Simulation summary

We ran r2SCAN+rVV10 on tetragonal Cs<sub>2</sub>HgPo<sub>4</sub>Sn (P4/nbm) and found that its magnetic moment is 0.00 μB per atom.

We ran r2SCAN meta-GGA on orthorhombic Cl<sub>6</sub>LiMn<sub>2</sub>Na (P2<sub>1</sub>2<sub>1</sub>2) and found that its V/N is 20.8 Å3/atom.

We ran r2SCAN, Reuss's bound at 300 K on tetragonal Bi<sub>2</sub>ILuO<sub>4</sub> (P4/mmm) and found that its r2SCAN-calculated K<sub>Reuss</sub> at 300 K is 63.5 GPa.

When orthorhombic AlB<sub>4</sub>CrFe<sub>2</sub> (Pmmm) is calculated with GGA-PBEsol, the magnetic moment is 0.31 μB per atom.

When orthorhombic CuKMn<sub>3</sub>S<sub>4</sub> (Cmme) is calculated with r2SCAN meta-GGA, the maximum atomic magnetic moment μ<sub>max</sub> is 4.31 μ_B and the volume magnetization μ<sub>0M</sub> is 0.76 T.

We ran r2SCAN meta-GGA on cubic Cl<sub>6</sub>Cs<sub>2</sub>PdZn (Fm-3m) and found that its magnetic moment is 0.00 μB per atom.

When K2O7S2 (monoclinic, C2/c) is measured, the density is 2.512 g/cm³. When monoclinic K<sub>2</sub>O<sub>7</sub>S<sub>2</sub> (Cm) is calculated with GGA-PBE, the ρ is 2.05 g/cc, the energy relative to the most stable decomposition products is 50 meV per atom and the cohesive energy (E<sub>coh</sub>) is 4.31 eV/atom.

When triclinic B<sub>2</sub>K<sub>2</sub>O<sub>3</sub>S (P1) is calculated with r2SCAN+rVV10, the ρ is 2.07 g/cc and the cohesive energy (E<sub>coh</sub>) is 5.36 eV/atom.

When cubic PaTc<sub>2</sub>U (Fm-3m) is calculated with GGA-PBE, the computed VBM–CBM gap is 0.00 eV.

We ran r2SCAN meta-GGA on K3Hg2Sc3O8 (P-1) and found that its V/N is 15.1 Å3/atom.

When CuNi2O3 (C2) is calculated with r2SCAN+U, the enthalpy of formation is -1.07 eV/atom.

We ran GGA-PBE on tetragonal Cr<sub>2</sub>OS<sub>2</sub> (P4/mmm) and found that its enthalpy of formation is -1.01 eV/atom.

We ran r2SCAN meta-GGA on Ti2AuN (P63/mmc) and found that its enthalpy of formation is -1.22 eV/atom.

We ran r2SCAN meta-GGA on orthorhombic BMoRu<sub>2</sub> (Cmcm) and found that its magnetic moment is 0.00 μB per atom.

We ran r2SCAN meta-GGA on trigonal K<sub>2</sub>Mg<sub>2</sub>O<sub>7</sub>Si<sub>2</sub> (P-31m) and found that its enthalpy of formation is -2.82 eV/atom.

When KSc2F7 (Cmmm) is calculated with r2SCAN meta-GGA, the computed VBM–CBM gap is 6.55 eV.